First-principles data

Task: estimate the RPBE//r2SCAN+rVV10 result for the reaction O-SiH2(NEt2)* + H2O + H2O → O-SiH2(OH)* + HNEt2 + H2O (co-reactant's ligand exchange; following O-H* + SiH2(NEt2)2 → O-SiH2(NEt2)* + HNEt2; the grafted Si is bonded to one O of the surface) on α-cristobalite SiO2(101) with 4.9 single silanols per nm² (1.63 nm² cell) (remark: r2SCAN+rVV10 missed its lab check on barriers; a higher saddle may lie on the way).
Answer: activation energy from the adsorbed state 1.21 eV, TS energy vs. separated reactants 0.62 eV and reverse barrier from an intermediate 0.96 eV

Task: estimate the RPBE//r2SCAN+rVV10 result for the etch step (*Si)2(*SiH)Si(OH) + H2O(g) → (*Si)2Si(OH)2 + *SiH2 (H2O breaking the Si-Si dimer bond) on Si(100)-(2×1), with one H on each dimer atom (1.18 nm² cell) (remark: r2SCAN+rVV10 missed its lab check on barriers).
Answer: activation energy from the adsorbed state 1.58 eV, E_TS relative to the separated reactants 1.42 eV and activation energy of the reverse reaction 1.81 eV